We ran DFT (LDA) on monoclinic CuHg2AlSeS3 in Cm, no. 8 (remark: doubtful: it includes the strain energy of another functional's geometry) and found that its enthalpy of mixing ΔH_mix from the I-42m end members CuHg2AlS4 and CuHg2AlSe4 is 2.971 meV/atom.